Computed values

+2 charge state of the peroxide created when holes self-trap in amorphous InGaZnO4 with its density lowered to 5.53 g/cm³, charge +2, as a peroxide ion, with O bonded to Zn at 1.91 Å, Zn at 2.09 Å, and O bonded to Ga at 1.92 Å, Zn at 2.01 Å / DFT-r2SCAN (remark: a learned potential made the glass; the holes would rather be in the valence band) / O–O bond length: 1.490 Å / ω_max of the defect (harmonic, host fixed): 859 cm-1 / mean q_Bader of that O: -0.69 e
surface-hydroxylated m-HfO2(-111) (2.3 OH_t and 2.3 OH_br per nm²), Mo atom (bonded to 6 F, and to 2 O of the surface) of intact adsorbed MoF6, coverage 0.76 × 10¹⁴ cm⁻² / r2SCAN ΔSCF on r2SCAN+rVV10 geometries (remark: its lab check passed, but had no case like this; partly dissociated, with a bond stretched by over 18%; its calibration, in a metal, may not carry over; less sure, as electrons probably drifted into a level that the hole pulls down; functionals disagree widely; less sure for a transition metal in a compound) / EB(Mo 3d5/2) (adsorbate-free surface E_vac = 0, calibrated to one experimental line): 239.68 eV